r2SCAN run on MgNi9Sb2 (P4/mmm) finished: number of electrons in occupied 3d states per Ni atom = 8.9, band center ε_3d − E_F of occupied Ni states = -2.02 eV, number of electrons in occupied 5s states per Sb atom = 1.6, band center ε_5s − E_F of occupied Sb states = -11.00 eV, number of electrons in occupied 5p states per Sb atom = 3.5, band center ε_5p − E_F of occupied Sb states = -5.51 eV
r2SCAN+U+rVV10 run on AgCl8K3Mn2 (P-3m1) finished: number of electrons in occupied 3p states per K atom = 6.0, centre of gravity of the occupied K 3p states with respect to the top of the valence band = -13.02 eV, number of electrons in occupied 4d states per Ag atom = 9.9, centre of gravity of the occupied Ag 4d states with respect to the top of the valence band = -1.97 eV, number of electrons in occupied 3d states per Mn atom = 5.2, centre of gravity of the occupied Mn 3d states with respect to the top of the valence band = -3.08 eV